Computed values

[HSE06 hybrid DFT] m-HfO2, S substituting for O complexed with the H interstitial (S(O)–H(i)), O site, CN = 3 (Hf), d_avg = 2.08 Å, M = 1 μB (q = +2), 0 μB (q = +1) (remark: it has rearranged away from the named sites; one charge is never the lowest (negative U)): total mass-weighted distortion ΔQ (+2/+1) = 2.94 amu^½ Å, ΔR_max between charge states +2 and +1 = 0.28 Å
[DD-r2SCAN] β-Si3N4 [P63/m], N vacancy complexed with the H interstitial (V(N)–H(i)), 3-fold Si-coordinated N site, mean distance 1.74 Å, total magnetic moment 1 μB for q = -1 and 0 μB for q = -2, metastable configuration for q = -1 (remark: one charge is never the lowest (negative U)): total mass-weighted distortion ΔQ (-1/-2) = 1.78 amu^½ Å, ΔR_max between charge states -1 and -2 = 0.26 Å
[HSE06 hybrid DFT] 4H-SiC, P substituting for C complexed with the H interstitial (P(C)–H(i)), C site with quasi-cubic stacking, spin magnetic moments of 0 μB in the +2 charge state and 1 μB in the +1 charge state, with the +1 state in a metastable atomic configuration (remark: one charge is never the lowest (negative U); it has rearranged away from the named sites; the pair isn't bound at some charges): total mass-weighted distortion ΔQ (+2/+1) = 1.80 amu^½ Å, ΔR_max between charge states +2 and +1 = 0.66 Å
[r2SCAN meta-GGA] c-Si, Au on a lattice site complexed with the Na interstitial (Au(Si)–Na(i)), M_tot = 1 μ_B at q = +1, M_tot = 0 μ_B at q = 0 (remark: the spin is unsure): total mass-weighted distortion ΔQ (+1/0) = 1.53 amu^½ Å, ΔR_max between charge states +1 and 0 = 0.10 Å